Crystal	Space group	Case	Theory	Remark	Formation enthalpy [eV]
Al4 As7 In4 P1	R3m, rhombohedral	neutral V<sub>Al</sub> (site 3 of 4), 48-atom cell, μ<sub>i</sub> = μ<sub>i</sub>(pure element)	HSE06 hybrid DFT	doubtful: it includes the strain energy of another functional's geometry	3.93
Pb7SnSe3Te5	P1	neutral Se-on-Pb antisite (site 5 of 7), 32-atom cell, from the pure elements	HSE06 hybrid DFT	doubtful: it includes the strain energy of another functional's geometry	2.14
Al1 Ga3 Se4	P6<sub>3</sub>mc, hexagonal	neutral V<sub>Ga</sub> (site 2 of 3), 48-atom cell, μ<sub>i</sub> = μ<sub>i</sub>(pure element)	PET-OMAD-S+D3(BJ) (machine-learned potential)	-	2.39
Co8 Nb1 Ta2 Ti1	Pmm2, orthorhombic	neutral Co<sub>Ta</sub> (next to 12 Co, 2 Nb and 2 Ta), 24-atom cell, μ<sub>i</sub> = μ<sub>i</sub>(pure element)	r2SCAN+rVV10	doubtful: it includes the strain energy of another functional's geometry	0.52